* V2Al5 (space group P4/mbm): r²SCAN shear modulus 81.5 GPa, Young's modulus 194 GPa, Poisson ratio 0.19, density 3.50 g/cm³, hydrostatic bulk modulus 104 GPa, universal anisotropy index 0.12
* HoCuPb (space group P63mc): r²SCAN shear modulus 52.3 GPa, Young's modulus 129 GPa, Poisson ratio 0.23, density 11 g/cm³, hydrostatic bulk modulus 78.5 GPa, universal anisotropy index 0.15
* PbCo(SeO3)2 (space group Pna21): r2SCAN+U shear modulus 30.7 GPa, Young's modulus 78.5 GPa, Poisson ratio 0.28, density 6.16 g/cm³, hydrostatic bulk modulus 56.9 GPa, universal anisotropy index 0.84; vs measured: PbCo(SeO3)2 (α, orthorhombic): density = 6.205 g/cm³ (single crystal, calculated from X-ray cell)
* La5AsTe4 (space group I4/mmm): r2SCAN+rVV10 shear modulus 29.3 GPa, Young's modulus 76.0 GPa, Poisson ratio 0.30, density 6.47 g/cm³, hydrostatic bulk modulus 62.2 GPa, universal anisotropy index 2.8